PET-OMAD-S (machine-learned potential) run on ZrTiSn3Se10 (Cm, no. 8) (remark: doubtful: it includes the strain energy of another functional's geometry) finished: E_form = -0.65 eV per atom
GGA-PBEsol run on lonsdaleite-type Sn(10-10), film thickness: 4.0 Å, termination: H finished: valence band maximum below the vacuum level = 4.85 eV
GGA-PBEsol run on CoPd, thin (11-20)-oriented layer, ≈8 Å thick, Pd → Pt substitution at the outermost Pd sites finished: WF = 5.09 eV
SevenNet-l3i5 (machine-learned potential) run on AlBN2 (Cm), (010) surface, 5.4 Å film finished: surface formation energy = 1.50 J m-2
vdW-DF-cx run on AlN, two-dimensional (2D) nanosheet finished: conduction band minimum below the vacuum level = 2.46 eV
LAK run on antiperovskite Sc3AlC (Pm-3m), neutral Al-on-C antisite, 40-atom cell, from the pure elements (remark: doubtful: it includes the strain energy of another functional's geometry) finished: defect formation energy = 7.18 eV
r²SCAN run on ScNbC2 (R-3m, no. 166) finished: calculated band-gap energy = 0.00 eV
PBE+D3(BJ) run on TaMo3S8 (Pmm2, no. 25), neutral interstitial O (O(i)), periodic cell with 24 atoms finished: N(E) within ~0.4 eV of E_F = 0.221 states/eV per atom